Calculated properties

When the (100) surface of Rb3NiO2 (P42/mnm) (9.3 Å film) is calculated with PBEsol, the near-Fermi-level density of states (DOS, window half-width ≈ 0.2 eV) is 1.004 states/eV per atom, the spin polarization P close to the Fermi level is -90.58 % and the maximum local spin moment is 0.855 μ_B. We ran r2SCAN on a (001) slab of CaV2O6 (#15) (8.3 Å film) and found that its specific surface energy is 0.63 J/m2. When the (11-20) surface of In5As2Sb3 (R-3m) (4.1 Å film) is calculated with PBEsol, the specific surface energy is 0.40 J/m2. When Al substituting for Mg in MgPt2 (I41/amd) (1 in 8) is calculated with HSE06, the near-Fermi-level density of states (DOS, window half-width ≈ 0.4 eV) is 0.293 states/eV per atom. When a neutral Ba vacancy defect (v_Ba) in Ba2Zr6O13 (#12) (42-atom cell) is calculated with HSE06, the near-Fermi-level density of states (DOS, window half-width ≈ 0.4 eV) is 0.020 states/eV per atom. We ran optB88-vdW on neutral interstitial P (P_i) in Al2NP (#115) (32-atom cell, from the pure elements) (remark: doubtful: it includes the strain energy of another functional's geometry) and found that its formation energy is 2.11 eV. We ran PBEsol on Ba2TiRuO6 (#225) and found that its volume is 12.5 Å^3/atom. We ran HSEsol on a neutral O interstitial (O_i) in Y6AsSe5 (#12) (36-atom cell) and found that its near-Fermi-level density of states (DOS, window half-width ≈ 0.4 eV) is 0.334 states/eV per atom. When a neutral Nb vacancy in NbCoP (P31m) (27-atom cell) is calculated with r2SCAN, the mean radial displacement of the defect's first coordination shell (positive outward) is -0.036 Å and the maximum host-atom displacement is 0.241 Å. We ran r2SCAN on a Li substitutional on vanadium (Li_V) in MAX-phase V2GaC (1 in 16) and found that its near-Fermi-level density of states (DOS, window half-width ≈ 0.4 eV) is 0.533 states/eV per atom. When RhPt2Zn (#139) is calculated with PBEsol, the near-Fermi-level density of states (DOS, window half-width ≈ 0.4 eV) is 0.989 states/eV per atom, the spin polarization P close to the Fermi level is 0.13 % and the maximum local spin moment is 0.027 μ_B. We ran rVV10 on neutral Br on the Te site (Br_Te) in Sr2TeBr2 (#166) (35-atom cell, from the pure elements) (remark: doubtful) and found that its formation energy is 0.31 eV. We ran PET-OMat-S (machine-learned potential) on a neutral In vacancy defect (v_In) in La3RhPt2In3 (#157) (27-atom cell, from the pure elements) and found that its formation energy is 1.52 eV. We ran LDA on the (11-20) surface of RbBrF6 (R-3m) (3.9 Å film) and found that its ionisation energy is 8.35 eV. When CuInSnTe2Se2 (#1) is calculated with HSE06, the energy relative to the composition-weighted average of CuInSnTe4 and CuInSnSe4 in their I-4 forms is 6.509 meV atom⁻¹. We ran vdW-DF2 on YZr11Ti12Ir12 (#8) and found that its near-Fermi-level density of states (DOS, window half-width ≈ 0.4 eV) is 0.838 states/eV per atom. When Ni3AuBi8 (#148) is calculated with HSE06, the theoretical energy gap is 0.00 eV. When a (100) slab of Pd3AsSe (#12) (15.3 Å film) is calculated with PBEsol, the specific surface energy is 0.60 J/m2. When Zr6RuIn2 (P-62m) is calculated with HSE06, the E_f is -0.37 eV/atom. We ran r2SCAN on a (100) slab of ordered SrS0.8Se0.2 (#12) (18.4 Å film) and found that its ionisation energy is 3.55 eV. We ran PBEsol on a (001) slab of Au3Sn2Ge2 (#12) (18.7 Å film) and found that its specific surface energy is 0.92 J/m2. When a (110) slab of Fe3Pt2Ni (#123) (7.5 Å film) is calculated with EAM (force field), the specific surface energy is 2.40 J/m2. We ran PBEsol on Y4Sc3GaC4O4 (Pm) and found that its E_f is -1.73 eV/atom. We ran PET-OMat-S (machine-learned potential) on Sr2Pt4Zn3Al (#115) and found that its bulk elastic modulus is 88 GPa.